formula  space group  method  result
Mg3Au2Ge  P4/mmm  r2SCAN meta-GGA  Au 5d projected DOS at the Fermi level (states/eV per Au atom) 0.047; Ge 4s projected DOS at the Fermi level (states/eV per Ge atom) 0.059; Ge 4p projected DOS at the Fermi level (states/eV per Ge atom) 0.49
FePd3Au2  No. 65  r2SCAN meta-GGA  Fe 3d projected DOS at the Fermi level (states/eV per Fe atom) 0.70; Pd 4d projected DOS at the Fermi level (states/eV per Pd atom) 0.24; Au 5d projected DOS at the Fermi level (states/eV per Au atom) 0.12
CaIrGe  No. 129  r2SCAN meta-GGA  Ca 3d projected DOS at the Fermi level (states/eV per Ca atom) 0.54; Ir 5d projected DOS at the Fermi level (states/eV per Ir atom) 0.36; Ge 4s projected DOS at the Fermi level (states/eV per Ge atom) 0.041; Ge 4p projected DOS at the Fermi level (states/eV per Ge atom) 0.36
Ca3MgIn2  No. 65  r2SCAN meta-GGA  Ca 3d projected DOS at the Fermi level (states/eV per Ca atom) 0.44; In 5s projected DOS at the Fermi level (states/eV per In atom) 0.027; In 5p projected DOS at the Fermi level (states/eV per In atom) 0.65
YZrSi2  No. 26  r2SCAN meta-GGA  Y 4d projected DOS at the Fermi level (states/eV per Y atom) 0.51; Zr 4d projected DOS at the Fermi level (states/eV per Zr atom) 0.81; Si 3p projected DOS at the Fermi level (states/eV per Si atom) 0.095
Hf5MnRu4  No. 123  r2SCAN meta-GGA  Hf 5d projected DOS at the Fermi level (states/eV per Hf atom) 0.15; Mn 3d projected DOS at the Fermi level (states/eV per Mn atom) 1.22; Ru 4d projected DOS at the Fermi level (states/eV per Ru atom) 0.13
CrGeTe6  No. 12  r²SCAN+rVV10  Cr 3d projected DOS at the Fermi level (states/eV per Cr atom) 0.21; Ge 4s projected DOS at the Fermi level (states/eV per Ge atom) 0.10; Ge 4p projected DOS at the Fermi level (states/eV per Ge atom) 0.074; Te 5s projected DOS at the Fermi level (states/eV per Te atom) 0.008; Te 5p projected DOS at the Fermi level (states/eV per Te atom) 0.34
MgIrIn  No. 131  r2SCAN meta-GGA  Ir 5d projected DOS at the Fermi level (states/eV per Ir atom) 0.38; In 5s projected DOS at the Fermi level (states/eV per In atom) 0.060; In 5p projected DOS at the Fermi level (states/eV per In atom) 0.34
TiCoPdZn  No. 99  r2SCAN meta-GGA  Ti 3d projected DOS at the Fermi level (states/eV per Ti atom) 0.65; Co 3d projected DOS at the Fermi level (states/eV per Co atom) 0.26; Pd 4d projected DOS at the Fermi level (states/eV per Pd atom) 0.19; Zn 3d projected DOS at the Fermi level (states/eV per Zn atom) 0.009
La7Bi2SbN2  No. 139  r²SCAN+rVV10  La 5d projected DOS at the Fermi level (states/eV per La atom) 1.08; La 4f projected DOS at the Fermi level (states/eV per La atom) 0.14; Bi 6s projected DOS at the Fermi level (states/eV per Bi atom) 0.006; Bi 6p projected DOS at the Fermi level (states/eV per Bi atom) 0.12; Sb 5s projected DOS at the Fermi level (states/eV per Sb atom) 0.009; Sb 5p projected DOS at the Fermi level (states/eV per Sb atom) 0.15
Ca4ScSn3  I4/mcm  r2SCAN meta-GGA  Ca 3d projected DOS at the Fermi level (states/eV per Ca atom) 0.079; Sc 3d projected DOS at the Fermi level (states/eV per Sc atom) 0.68; Sn 5s projected DOS at the Fermi level (states/eV per Sn atom) 0.008; Sn 5p projected DOS at the Fermi level (states/eV per Sn atom) 0.062
Hg2PuF4  No. 12  r²SCAN+U  Hg 5d projected DOS at the Fermi level (states/eV per Hg atom) 0.006; Pu 6d projected DOS at the Fermi level (states/eV per Pu atom) 0.007; Pu 5f projected DOS at the Fermi level (states/eV per Pu atom) 3.88; F 2p projected DOS at the Fermi level (states/eV per F atom) 0.035
Mg3Pt2Sn  No. 26  r2SCAN meta-GGA  Pt 5d projected DOS at the Fermi level (states/eV per Pt atom) 0.16; Sn 5s projected DOS at the Fermi level (states/eV per Sn atom) 0.073; Sn 5p projected DOS at the Fermi level (states/eV per Sn atom) 0.57
B1 CeN  -  r2SCAN meta-GGA  Ce 5d projected DOS at the Fermi level (states/eV per Ce atom) 0.29; Ce 4f projected DOS at the Fermi level (states/eV per Ce atom) 1.44; N 2p projected DOS at the Fermi level (states/eV per N atom) 0.025
Sr3In2Ge  No. 63  r2SCAN meta-GGA  Sr 4d projected DOS at the Fermi level (states/eV per Sr atom) 0.33; In 5s projected DOS at the Fermi level (states/eV per In atom) 0.017; In 5p projected DOS at the Fermi level (states/eV per In atom) 0.54; Ge 4s projected DOS at the Fermi level (states/eV per Ge atom) 0.002; Ge 4p projected DOS at the Fermi level (states/eV per Ge atom) 0.22
Ag2SbTe2  P-1  r²SCAN+rVV10  Ag 4d projected DOS at the Fermi level (states/eV per Ag atom) 0.003; Sb 5s projected DOS at the Fermi level (states/eV per Sb atom) 0.00; Sb 5p projected DOS at the Fermi level (states/eV per Sb atom) 0.005; Te 5s projected DOS at the Fermi level (states/eV per Te atom) 0.00; Te 5p projected DOS at the Fermi level (states/eV per Te atom) 0.015
La3Pt2Ge3  No. 63  r2SCAN meta-GGA  La 5d projected DOS at the Fermi level (states/eV per La atom) 0.27; La 4f projected DOS at the Fermi level (states/eV per La atom) 0.052; Pt 5d projected DOS at the Fermi level (states/eV per Pt atom) 0.17; Ge 4s projected DOS at the Fermi level (states/eV per Ge atom) 0.008; Ge 4p projected DOS at the Fermi level (states/eV per Ge atom) 0.29
Sr2Pd6P3  No. 189  r2SCAN meta-GGA  Sr 4d projected DOS at the Fermi level (states/eV per Sr atom) 0.15; Pd 4d projected DOS at the Fermi level (states/eV per Pd atom) 0.18; P 3p projected DOS at the Fermi level (states/eV per P atom) 0.24
CaMg2Ag4Zn  No. 166  r2SCAN meta-GGA  Ca 3d projected DOS at the Fermi level (states/eV per Ca atom) 0.54; Ag 4d projected DOS at the Fermi level (states/eV per Ag atom) 0.029; Zn 3d projected DOS at the Fermi level (states/eV per Zn atom) 0.004
BaPt2CuGa4  No. 166  r2SCAN meta-GGA  Ba 5d projected DOS at the Fermi level (states/eV per Ba atom) 0.60; Pt 5d projected DOS at the Fermi level (states/eV per Pt atom) 0.25; Cu 3d projected DOS at the Fermi level (states/eV per Cu atom) 0.13; Ga 4s projected DOS at the Fermi level (states/eV per Ga atom) 0.047; Ga 4p projected DOS at the Fermi level (states/eV per Ga atom) 0.38
YAuGa  No. 194  r2SCAN meta-GGA  Y 4d projected DOS at the Fermi level (states/eV per Y atom) 0.58; Au 5d projected DOS at the Fermi level (states/eV per Au atom) 0.096; Ga 4s projected DOS at the Fermi level (states/eV per Ga atom) 0.010; Ga 4p projected DOS at the Fermi level (states/eV per Ga atom) 0.42
Sr2PdPt3Si4  P-4m2  r2SCAN meta-GGA  Sr 4d projected DOS at the Fermi level (states/eV per Sr atom) 0.42; Pd 4d projected DOS at the Fermi level (states/eV per Pd atom) 0.30; Pt 5d projected DOS at the Fermi level (states/eV per Pt atom) 0.26; Si 3p projected DOS at the Fermi level (states/eV per Si atom) 0.42
Cu7ZnAl4  No. 2  r2SCAN meta-GGA  Cu 3d projected DOS at the Fermi level (states/eV per Cu atom) 0.054; Zn 3d projected DOS at the Fermi level (states/eV per Zn atom) 0.007; Al 3p projected DOS at the Fermi level (states/eV per Al atom) 0.25
La4RhTe2Se  P2/m  r²SCAN+rVV10  La 5d projected DOS at the Fermi level (states/eV per La atom) 1.02; La 4f projected DOS at the Fermi level (states/eV per La atom) 0.10; Rh 4d projected DOS at the Fermi level (states/eV per Rh atom) 0.26; Te 5s projected DOS at the Fermi level (states/eV per Te atom) 0.008; Te 5p projected DOS at the Fermi level (states/eV per Te atom) 0.087; Se 4p projected DOS at the Fermi level (states/eV per Se atom) 0.059